Simulation summary

Task: estimate the r2SCAN ΔSCF on r2SCAN+rVV10 geometries result for an N atom (in C8H21HfN2O; bonded to 2 C and Hf, and to Hf of the surface) of the adsorbed product of the step O-Hf(NEt2)3* + H2O → O-Hf(NEt2)2(OH)* + HNEt2 (earlier: Hf(NEt2)4 binds at O-H and loses NEt2 as HNEt2) on hydroxylated (-111) face of monoclinic-phase HfO2 bearing 2.3 terminal and 2.3 bridging OH groups per square nanometer (coverage 0.76 per nm²) (remark: not checked against measurements; the product may have lower forms).
Answer: core-level N 1s binding-energy shift (relative to N bonded to 2 C and Hf in gaseous Hf(NEt2)4) 0.55 eV, initial-state part of the N 1s shift (relative to N bonded to 2 C and Hf in gaseous Hf(NEt2)4) 1.48 eV and final-state (screening) part of the N 1s shift (relative to N bonded to 2 C and Hf in gaseous Hf(NEt2)4) -0.93 eV

Q: What does HSE06 ΔSCF on r2SCAN+rVV10 geometries give for an N atom (in C7H20HfN3; bonded to 2 C and Hf; one of 2 alike) of the adsorbed product of the step O-Hf(NEtMe)3* + MeNH2 → O-Hf(NHMe)(NEtMe)2* + HNEtMe (earlier: Hf(NEtMe)4 binds at O-H and loses NEtMe as HNEtMe) on α-cristobalite SiO2(101) with 4.9 single silanols per nm² (coverage 0.61 per nm²) (remark: not checked against measurements; the product may have lower forms)?
A: The binding-energy offset of the N 1s photoemission line from that of N bonded to one Hf and 2 C in Hf(NMeEt)4 gas is 0.02 eV.

Task: estimate the RPBE ΔSCF on r2SCAN+rVV10 geometries result for an N atom (in C8H24N4Ta; bonded to 2 C and Ta; one of 2 alike) of reacted Ta(NMe2)5 (split into C8H24N4Ta (on Mo) and C2H6N (on Mo)) on bare Mo(110) slab (coverage 0.89 per nm²) (remark: not checked against measurements; other products may be lower; the hole is probably overscreened in this small cell; a charge-transfer final state, so the main line may lie higher).
Answer: N 1s binding energy shift relative to the average over inequivalent N atoms bonded to 2 C and Ta in gas-phase Ta(NMe2)5, with the work function of the adsorbate-free surface added -0.30 eV

Task: estimate the HSE06 ΔSCF on r2SCAN+rVV10 geometries result for an N atom (bonded to 2 C and Hf; one of 3 alike) of intact adsorbed Hf(NMe2)4 on amorphous Si3N4 bearing 4.3 NH2 groups and 4.3 NH groups per square nanometer (coverage 0.86 per nm²) (remark: not checked against measurements; one small patch, and a learned potential made the glass; the surface is metastable, as it has a lower form; a bond of the surface opens).
Answer: N 1s binding energy shift relative to N bonded to 2 C and one Hf in gas-phase TDMAH -0.73 eV

Q: What does PBEsol ΔSCF on r2SCAN geometries give for an interstitial Ir atom (Ir_i) in α-gallium nitride (charge +1, atom: N with 1 Ir at 1.81 Å and 2 Ga at 1.87 to 1.94 Å, 1.8 Å from the defect) (remark: such values missed their lab check; less sure, as charge may have moved towards the hole)?
A: The N 1s core-electron binding energy shift (ΔCEBE) relative to the pristine lattice is 0.44 eV.